DFT results

[DFT (LDA)] Ta2Cr3NbC6 (space group Pmmm) (remark: doubtful: it includes the strain energy of another functional's geometry): energy of mixing from Ta5NbC6 and Cr5NbC6 in the Pmmm structure = 87.94 meV/atom